Hf$_3$Zr$_3$Ru$_4$Ir$_2$ (#51), superlattice with 2/2 periodicity / SevenNet-0 (machine-learned potential) / formation energy -0.76 eV per atom